Calculated properties

The reaction Cr* + AlCl3(g) → [1 Al in Cr's place]* + CrCl3(g) at a top Cr atom (originally bonded to 5 O) on pristine Cr$_{2}$O$_{3}$(01$\bar{1}$2) surface (1.32 nm² slab cell) was studied in r²SCAN+rVV10 (remark: not checked against measurements), where its conversion reaction energy equals 0.38 eV.
The reaction Zn* + WCl6(g) → [1 W in Zn's place, with 4 Cl adsorbed]* + ZnCl2(g) at a top Zn atom (originally bonded to 3 O) on bare (10$\bar{1}$0) face of hexagonal wurtzite ZnO (1.34 nm² slab cell) was studied in HSE06-D3(BJ)//r²SCAN+rVV10 (remark: not checked against measurements; a state may be metastable), where its conversion reaction energy equals -6.31 eV.
Within rev-vdW-DF2//r²SCAN+rVV10, the reaction La* + TiCl4(g) → [1 Ti in La's place, with 1 Cl adsorbed]* + LaCl3(g) at a top La atom (originally bonded to 6 O) on pristine hexagonal La$_{2}$O$_{3}$(0001) (1.20 nm² slab cell) (remark: not checked against measurements) is found to have a conversion reaction energy of -0.38 eV.
The reaction Hf* + NbF5(g) → [1 Nb in Hf's place, with 1 F adsorbed]* + HfF4(g) at a top Hf atom (originally bonded to 6 O) on m-HfO$_{2}$($\bar{1}$11), clean surface (1.31 nm² slab cell) was studied in ωB97M-V//r²SCAN+rVV10 (remark: not checked against measurements), where its conversion reaction energy equals -0.66 eV.
The reaction Ga* + BCl3(g) → [1 B in Ga's place]* + GaCl3(g) at a top Ga atom (originally bonded to 3 O) on clean β-Ga$_{2}$O$_{3}$(010) (1.37 nm² slab cell) was studied in RPBE//r²SCAN+rVV10 (remark: not checked against measurements; the surface is metastable, as it has a lower form), where its conversion reaction energy equals -2.58 eV.
The reaction Zr* + 2 BCl3(g) → [2 B in Zr's place, with 2 Cl adsorbed]* + ZrCl4(g) at a top Zr atom (originally bonded to 6 O) on m-ZrO$_{2}$($\bar{1}$11), clean surface (1.33 nm² slab cell) was studied in RPBE//r²SCAN+rVV10 (remark: not checked against measurements), where its conversion reaction energy equals -3.36 eV.
The reaction Mg* + TiF4(g) → [1 Ti in Mg's place, with 2 F adsorbed]* + MgF2(g) at a top Mg atom (originally bonded to 5 O) on pristine MgO(100) surface (1.41 nm² slab cell) was studied in HSE06-D3(BJ)//r²SCAN+rVV10 (remark: not checked against measurements), where its conversion reaction energy equals 0.92 eV.
The reaction Cu* + SiCl4(g) → [1 Si in Cu's place, with 3 Cl adsorbed]* + CuCl(g) at a top Cu atom (originally bonded to 1 O) on pristine Cu$_{2}$O(111) surface (1.24 nm² slab cell) was studied in HSE06-D3(BJ)//r²SCAN+rVV10 (remark: not checked against measurements), where its conversion reaction energy equals -3.84 eV.